Simulation summary

When GaPOSeS2 (No. 1) is calculated with AFQMC, the cohesive energy is 3.833 eV per atom. When potassium hexahydridosilicate (No. 164) is calculated with AFQMC, the cohesive energy is 2.503 eV per atom.